Simulation summary

YbHgSn in P63mc, +2% biaxial strain in the (0001) plane, other dimensions held | r²SCAN+SOC | theoretical bandgap energy 0.00 eV
MgAu2GeO4 in I-4, on the lattice of MgAg2GeO4 | MS2 | theoretical bandgap energy 0.00 eV
Cs5AuO2Se in P4/mmm, on the lattice of Cs5AuO2Te | LDA | theoretical bandgap energy 1.10 eV
Hf2VW in Fm-3m | HSE06 | theoretical bandgap energy 0.00 eV
InGaAl4Sb6 in P3m1 | PBEsol (remark: doubtful: the gap is so narrow that the bands may be crossed or inverted) | theoretical bandgap energy 0.13 eV
Co4Ge in I4/m | HSE06 | theoretical bandgap energy 0.00 eV
WVC2 in P31m | LDA | theoretical bandgap energy 0.00 eV
InNbO4 in Pnc2 | DD-r²SCANH | theoretical bandgap energy 5.60 eV